DFT results

Calculations on a Fe atom occupying an Al lattice site in 2H-AlN (charge +1, spin 2, about C3v symmetry, nucleus: Al with 4 N at 1.88 to 1.94 Å, 3.06 Å from the atom with the most spin, mean of 3 alike) with DD-PBE0 on HSE06 geometries yield a quadrupole coupling eQVzz/h of ²⁷Al of 6.16 MHz and a net spin on the atom (in its Voronoi cell) of 0.004 electrons.